DFT results

BiInPd (space group F-43m) by r2SCAN => real part of the dielectric function at 633 nm -12, optical dielectric constant (imaginary part, 633 nm) 25
AuB2Zr2 (space group Cmmm) by r2SCAN => real part of the dielectric function at 633 nm 2.1, optical dielectric constant (imaginary part, 633 nm) 11
Mo5RhV6 (space group Immm) by r2SCAN => real part of the dielectric function at 633 nm -6.5, optical dielectric constant (imaginary part, 633 nm) 31
Cu4GaPt (space group P-3m1) by r2SCAN => real part of the dielectric function at 633 nm -11, optical dielectric constant (imaginary part, 633 nm) 9.4
Ti2Pd9Au (space group P4/mmm) by r2SCAN => real part of the dielectric function at 633 nm -4.2, optical dielectric constant (imaginary part, 633 nm) 39
Fe2Rh (space group P4/mmm) by r2SCAN => real part of the dielectric function at 633 nm 7.2, optical dielectric constant (imaginary part, 633 nm) 26
La3SSb2 (space group Immm) by r2SCAN+rVV10 => real part of the dielectric function at 633 nm 8.5, optical dielectric constant (imaginary part, 633 nm) 6.9
Al9Co3Si (space group P6_3/mmc) by r2SCAN => real part of the dielectric function at 633 nm -1.2, optical dielectric constant (imaginary part, 633 nm) 29
Cu15InZn4 (space group P4/mmm) by r2SCAN => real part of the dielectric function at 633 nm -13, optical dielectric constant (imaginary part, 633 nm) 3.5
AlF6Sr (space group R-3m) by r2SCAN => real part of the dielectric function at 633 nm 0.57, optical dielectric constant (imaginary part, 633 nm) 0.58
Ba2CuRh (space group Amm2) by r2SCAN => real part of the dielectric function at 633 nm 3.4, optical dielectric constant (imaginary part, 633 nm) 14
CaSiSr (space group P-62m) by r2SCAN => real part of the dielectric function at 633 nm 8.3, optical dielectric constant (imaginary part, 633 nm) 23
Te (space group Pnnm) by r2SCAN+rVV10 => real part of the dielectric function at 633 nm 0.23, optical dielectric constant (imaginary part, 633 nm) 14
Al4Au3La2Sb (space group P-4m2) by r2SCAN => real part of the dielectric function at 633 nm 1.9, optical dielectric constant (imaginary part, 633 nm) 20
WPd6Pt (space group Amm2) by r2SCAN => real part of the dielectric function at 633 nm -3.7, optical dielectric constant (imaginary part, 633 nm) 29
Mg3Au2Zn3 (space group Cmcm) by r2SCAN => real part of the dielectric function at 633 nm -16, optical dielectric constant (imaginary part, 633 nm) 15